DFT results

1. Ba3Zn4Ge4 (Immm), (114) surface, ending in Ge over Ge and BaZn: DFT (r2SCAN) tensile surface stress averaged over directions 0.4 N/m